Computed values

| Formula | Space group | Case | Method | Remark | Result |
|---|---|---|---|---|---|
| a-InGaZnO (In:Ga:Zn = 2:1:2) with one O atom replaced by F | - | - | r2SCAN | a learned potential made the glass; not checked against measurements; some sites trap no further electrons; some of its traps are shallow in r2SCAN, and may ionise in a larger cell | spread (1σ) of the +1/-1 defect transition level over sites 0.26 eV |
| amorphous SiN:H network in which H makes up 20% of the atoms (Si44N62H26 cell) | - | one NO molecule, at one cell's lowest site, centred 1.69 Å from the nearest atom of the undisturbed glass, closest contact N to N 2.11 Å | r2SCAN on r2SCAN+rVV10 geometries | not checked against measurements; the glass is a bond-switching model; the search can miss sites where the gas takes an electron or reacts | solution energy E_sol (gas-phase reference, negative = bound) 0.39 eV |
| MoO2Cl2 + SiH4 → MoO2(SiH3)Cl + HCl (silylation, gas phase) | - | - | transition-state theory with Eckart tunneling on PBE0-D3(BJ)//ωB97X-D3(BJ) | not checked against measurements | log₁₀ of the second-order rate constant (cm³ molecule⁻¹ s⁻¹) in the infinite-pressure limit at 100 °C -33.5; log₁₀ of the second-order rate constant (cm³ molecule⁻¹ s⁻¹) in the infinite-pressure limit at 200 °C -29.1; log₁₀ of the second-order rate constant (cm³ molecule⁻¹ s⁻¹) in the infinite-pressure limit at 300 °C -26.1; log₁₀ of the second-order rate constant (cm³ molecule⁻¹ s⁻¹) in the infinite-pressure limit at 400 °C -24.0 |
| 2H-aluminium nitride | - | Si-on-N substitution, charge -1, atom: N with 4 Al at 1.85 to 1.90 Å, 3.2 Å from the defect | r2SCAN | - | ground-state Bader charge of N -2.40 e; N Bader charge variation ΔQ with respect to the perfect lattice 0.00 e |
| gaseous CuC5F3H9O5P in the saturated vapor over solid Cu4(C3H9O3P)4(O2CCF3)4 (C3H9O3P has SMILES COP(OC)OC) | - | molecular crystal, space group P-1, 2 formula units per primitive cell, an ordered model of a disordered crystal | PBE0-D4//rev-vdW-DF2 | the same calculation in rev-vdW-DF2 missed its lab check on differences between like compounds; melting and decomposition are ignored; this method overstates metal-organics' vapor pressures, on average over tenfold; a very soft mode may overstate the entropy and pressure | molar fraction at a saturation vapour pressure of 1 Torr 0.99 |
| clean Ru(0001) | - | band of the Hf-Cl stretch of Cl bonded to Hf (one mode per cell) at the reacting site after the step HfCl4 → HfCl3* + Cl*, 1.0 nm² cell | PBEsol | not checked against measurements; the product may have lower forms | absolute IR intensity A per cell (E-field perpendicular to the surface) 21 km/mol |
| La- and Ta-codoped o-HfO2 (Pca2₁), La at 3.12% and Ta at 3.12% of the cation sublattice | - | stress-free, one quasi-random Hf30LaTaO64 cell | r2SCAN+rVV10 | not checked against measurements | Hill bulk modulus, B_H 221 GPa; Hill-averaged shear modulus 116 GPa |
| α-aluminum(III) oxide | R-3c | Ga-on-Al substitution, charge -2, Ga relaxed off the site, no free-carrier scattering, 1e20 defects/cm³, averaged over directions | PBEsol (partly with r2SCAN force constants) + T-matrix and Boltzmann transport | the same calculation in r2SCAN missed its lab check on dopants that give free carriers; the defect's scattering is probably a little low; may not be converged in the phonon mesh | phonon thermal conductivity at 300 K with mean free paths limited to 20 nm by boundary scattering 9.77 W/(m K); phonon thermal conductivity at 300 K with mean free paths limited to 100 nm by boundary scattering 14.7 W/(m K); phonon thermal conductivity at 300 K with mean free paths limited to 1000 nm by boundary scattering 20.7 W/(m K) |